Task: estimate the DFT-PBEsol result for Co2Rh3PtNi2 (No. 8).
Answer: formation energy 0.0 eV/atom

Q: What does MACE-MPA-0 (machine-learned potential) give for TiTa5W6 (No. 71)?
A: The formation energy is -0.1 eV/atom.

Task: estimate the DFT (LDA) result for Al5GaP4As2 (No. 8) (remark: doubtful: it includes the strain energy of another functional's geometry).
Answer: formation energy -0.5 eV/atom

Task: estimate the PET-OMat-S (machine-learned potential) result for HfMnPd6 (No. 194).
Answer: formation energy -0.6 eV/atom

Task: estimate the OFR2 result for TaPd (No. 123) (remark: doubtful: it includes the strain energy of another functional's geometry).
Answer: formation energy -0.3 eV/atom

Task: estimate the RPA@r2SCAN result for NbNi3 (No. 194).
Answer: formation energy -0.3 eV/atom
Measurements on NbNi3 (δ) find a formation enthalpy of -130 kJ/mol.

Q: What does DFT-HSE06 give for a sheet of 14H-lead diiodide (No. 156) (1 layer) (remark: doubtful: it includes the strain energy of another functional's geometry)?
A: The formation energy is -0.8 eV/atom.

Task: estimate the DFT-r2SCAN result for NbV3Ir4 (No. 139).
Answer: formation energy -0.5 eV/atom

Task: estimate the DFT-HSE06 result for LaPdAuIn (R3m) (remark: doubtful: it includes the strain energy of another functional's geometry).
Answer: formation energy -0.8 eV/atom

Task: estimate the WC result for Rh2Pt (No. 139) (remark: doubtful: it includes the strain energy of another functional's geometry).
Answer: formation energy 0.0 eV/atom

Task: estimate the DFT-HSE06 result for La5CS4 (I4/m) (remark: doubtful: it includes the strain energy of another functional's geometry).
Answer: formation energy -1.9 eV/atom

Q: What does r2SCAN+D3(BJ) give for a sheet of Hf2TiS4Se2 (No. 12) (1 layer)?
A: The formation energy is -1.6 eV/atom.

Task: estimate the vdW-DF2 result for Pt4Sn (I4/m) (remark: doubtful: it includes the strain energy of another functional's geometry).
Answer: formation energy 0.1 eV/atom

Task: estimate the rev-vdW-DF2 result for SnGeSe3 (P21/c).
Answer: formation energy -0.3 eV/atom

Q: What does r2SCAN-L give for MgHf2C (No. 166) (remark: doubtful: it includes the strain energy of another functional's geometry)?
A: The formation energy is -0.6 eV/atom.

Q: What does DFT-PBEsol give for Na4Ag2SbBi (No. 38)?
A: The formation energy is -0.3 eV/atom.